* (2×1) Si(100) with one hydrogen atom chemisorbed on each atom of the surface dimers, etch step (*Si)2(*SiH)SiH + H(g) → (*Si)(*SiH)SiH2 + *Si• (H• breaking the Si-Si back bond; biaxially strained by -2%), lateral cell size: 1.14 nm²: r2SCAN+rVV10 dipole change Δμ per cell along the outward surface normal (adsorbed-product state minus starting surface) -0.03 e Å
* Ge(110), with one F on each top Ge atom, etch step (*Ge)GeF3 + *Ge-F → *Ge + *Ge + GeF4(g) (GeF4 leaving, with a neighbour's F; once the site has reacted with 2 F2), 1.36 nm² cell: r2SCAN+rVV10 (remark: may include the relief of strain in an etched pit; other bonds change too) Δμ per cell along the outward normal (final minus initial surface, any gaseous product removed) 0.24 e Å